Computed values

Calculations on orthorhombic GaLa₅ in Cmmm with r2SCAN meta-GGA yield an energy of formation of -0.17 eV per atom.